First-principles data

crystal; case; method; remark; result
Zn-doped Si3Ge (P-4m2, 2.08% of Si sites substituted, 7.5×10²⁰ cm⁻³); chemically ordered alloy, supercell of neutral dopants, mm2 dopant site with 2 Si and 2 Ge nearest neighbors, lattice constants from undoped r2SCAN, SOC not included; HSE06 on r2SCAN geometries; "not checked against measurements; another form is close in energy, and other methods may prefer it; one dopant per cell can't show mixed charge states"; number of free holes per dopant 2
AlSb (space group F-43m) doped with 2.7×10²⁰ cm⁻³ C occupying 1.56% of the Sb sublattice; periodic impurity array (q = 0), undoped r2SCAN+rVV10 latt. params., w/o SOC; TASK on r2SCAN geometries; not checked against measurements; number of free holes per dopant 1
ZnTe (space group F-43m) doped with As to 1.1×10²¹ cm⁻³ (6.25% substitution of Te); periodic impurity array (q = 0), undoped r2SCAN+rVV10 latt. params., w/o SOC; HSE06 on r2SCAN geometries; not checked against measurements; "number of free holes per dopant 1; theoretical band gap of the undoped host 2.283 eV"
GaSb (space group F-43m) doped with Cd to 1.1×10²¹ cm⁻³ (6.25% substitution of Ga); periodic impurity array (q = 0), undoped r2SCAN+rVV10 latt. params., w/o SOC; DFT-r2SCAN; not checked against measurements; number of free holes per dopant 1
BAs (F-43m) with Mg on 1.56% of the B sites (5.7×10²⁰ cm⁻³); periodic array of neutral dopants, at the undoped r2SCAN lattice, no spin-orbit coupling; LAK on r2SCAN geometries; not checked against measurements; number of free holes per dopant 1
SiGe (space group F-43m) doped with 3.7×10²⁰ cm⁻³ Be occupying 1.56% of the Ge sublattice; ordered alloy, neutral dopants in a periodic supercell, undoped r2SCAN lattice parameters, without SOC; LAK on r2SCAN geometries; not checked against measurements; number of free holes per dopant 2
GaAlAs2 (P-4m2) with Cd on 6.25% of the Al sites (6.8×10²⁰ cm⁻³); ordered alloy, periodic array of neutral dopants, at the undoped r2SCAN lattice, no spin-orbit coupling; DFT-r2SCAN; not checked against measurements; number of free holes per dopant 1
antimony-doped 2H-MoTe2 (P63/mmc) at a doping level of 5.4×10²⁰ atoms/cm³ (2.08% Te-site substitution); layered bulk crystal, periodic neutral dopants, pristine r2SCAN+rVV10 cell, no SOC; HSE06 on r2SCAN+rVV10 geometries; not checked against measurements; "number of free holes per dopant 1; theoretical band gap of the undoped host 1.180 eV"
AlAs (space group F-43m) doped with 3.4×10²⁰ cm⁻³ Mg occupying 1.56% of the Al sublattice; periodic dopants in the neutral charge state, lattice vectors of the r2SCAN-relaxed undoped host, spin-orbit effects omitted; TASK on r2SCAN geometries; not checked against measurements; number of free holes per dopant 1
GaSb (space group F-43m) doped with 2.7×10²⁰ cm⁻³ Ge occupying 1.56% of the Sb sublattice; periodic impurity array (q = 0), undoped r2SCAN+rVV10 latt. params., w/o SOC; TASK on r2SCAN geometries; not checked against measurements; number of free holes per dopant 1
Cd-doped InAlP2 (P-4m2, 6.25% of In sites substituted, 6.8×10²⁰ cm⁻³); ordered alloy, neutral dopants in a periodic supercell, undoped r2SCAN lattice parameters, without SOC; DFT-r2SCAN; not checked against measurements; number of free holes per dopant 1
SiGe (space group F-43m) doped with 3.7×10²⁰ cm⁻³ V occupying 1.56% of the Si sublattice; ordered alloy, neutral dopants in a periodic supercell, undoped r2SCAN lattice parameters, without SOC; LAK on r2SCAN geometries; not checked against measurements; number of free holes per dopant 1
Mg-doped GaAlAs2 (P-4m2, 3.12% of Ga sites substituted, 3.4×10²⁰ cm⁻³); ordered alloy, neutral dopants in a periodic supercell, undoped r2SCAN lattice parameters, without SOC; TASK on r2SCAN geometries; not checked against measurements; number of free holes per dopant 1